Rb2PdH2 in I4/mmm by HSE06 -> calculated direct band gap 2.04 eV
Fe4Ba4O9 in P2/m, No. 10 by r²SCAN+U -> calculated direct band gap 1.08 eV
InAuCs2Cl6 in Fm-3m, No. 225 by HSE06 -> calculated direct band gap 0.74 eV
SnAc3S3 in R32, No. 155 by HSE06 -> calculated direct band gap 0.83 eV
Bi2ONF in Pnma, No. 62 by HSE06 -> calculated direct band gap 2.00 eV
UKOF5 in I4mm, No. 107 by HSE06 -> calculated direct band gap 4.78 eV
Mn3Li2F12 in P312, No. 149 by r²SCAN+U -> calculated direct band gap 1.34 eV
NaVF3 in Imma by r²SCAN+U -> calculated direct band gap 2.34 eV